Calculated properties

DFT-r2SCAN predicts that interstitial N at the Σ5 (310)[001] symmetric tilt grain boundary in bcc Mo (one N atom per 0.31 nm² of boundary, pulled along its normal at 0 K with the lateral lattice held, 52-site bicrystal 5.2 Å across at its narrowest with boundaries 13 Å apart, strain counted from the clean bicrystal's length) has a distance between the Mo-N neighbours that the load stretches most (at 0% strain) of 2.26 Å and a r_void (largest void, to the closest nucleus) at 0% applied strain of 2.1 Å.